First-principles data

configuration 944186 of 2 Br and 1 H added to Si(001) lacking 2 host Si | PBEsol | relative energy (starting structure = 0): -2.77 eV
HfO2: the (−111) surface of monoclinic HfO2 with 1 O and 4 H added, structure bf6a74 | r2SCAN | relative energy (starting structure = 0): -2.54 eV